{"compound": "intermetallic TaVSn2", "space_group": "I4mm", "method": "GGA-PBEsol", "Debye temperature Θ_D from the average sound velocity [K]": 272.0}
{"compound": "K4HClBr2", "space_group": "P2/m", "system": "+2.25% biaxial strain in the (001) plane, other dimensions held", "method": "M06-SX", "calculated bandgap [eV]": 4.83}
{"compound": "intermetallic HfPdPtAu", "space_group": "F222", "method": "vdW-DF2", "mean atomic volume [Å³ per atom]": 18.4}
{"compound": "L12-ordered Fe3Pt", "system": "under biaxial strain of +1.5% in the (111) plane", "method": "MACE-MPA-0 (machine-learned potential)", "lowest zone-centre optic mode frequency (negative when imaginary) [cm⁻¹]": 121.3}
{"compound": "intermetallic RuPtAl2", "space_group": "Pmmm", "method": "PBEsol+DMFT", "largest persistent d-electron local moment in the paramagnet [Bohr magnetons]": 0.024, "maximum instantaneous local moment of a d shell [Bohr magnetons]": 1.345, "mass enhancement factor": 1.033}
{"compound": "Li2MgGeTe4", "space_group": "I-4", "system": "-1% biaxial strain in the (001) plane", "method": "r2SCAN meta-GGA", "mean atomic volume [Å³ per atom]": 31.3}
{"compound": "intermetallic Sc2RhNi", "space_group": "P4/mmm", "method": "PBEsol+DMFT", "largest persistent d-electron local moment in the paramagnet [Bohr magnetons]": 0.071, "maximum instantaneous local moment of a d shell [Bohr magnetons]": 1.178, "mass enhancement factor": 1.112}
{"compound": "Ga2O3", "space_group": "Pbcn", "system": "+1% uniaxial strain along [001]", "measured": "unstrained Ga2O3 (α, R-3c): density 6.46 g/cm³", "method": "HSE06 hybrid DFT", "length of lattice vector a [Å]": 7.314, "cell parameter along the b axis [Å]": 4.987, "lattice parameter c [Å]": 5.156, "mass density [g cm⁻³]": 6.619, "mean distance to the closest neighbouring atom [Å]": 1.938, "distance from oxygen to the closest atom in its first coordination shell [Å]": 1.937}
{"compound": "silver strontium phosphide Ag4SrP2", "space_group": "R-3m", "method": "GGA-PBEsol", "DOS near E_F (about ±0.2 eV) [states/eV per atom]": 0.116, "Hill-averaged shear modulus G_H [GPa]": 25.53, "Hill-averaged Young's modulus [GPa]": 69.08, "single-crystal elastic constant C11 [GPa]": 143.4, "single-crystal elastic constant C12 [GPa]": 75.72, "single-crystal elastic constant C13 [GPa]": 45.60}
{"compound": "Li2MgGeSe3S", "space_group": "P1", "method": "DFT-LDA", "E_form [eV per atom]": -0.95}
{"compound": "Bi2Se2Te", "space_group": "Immm", "method": "rev-vdW-DF2", "ΔE (vs. R-3m phase) [meV per atom]": 82.69}
{"compound": "ordered InP0.75Sb0.25", "space_group": "Pmm2", "method": "PET-MAD-S 1.6 (machine-learned potential)", "E_form [eV per atom]": -0.31}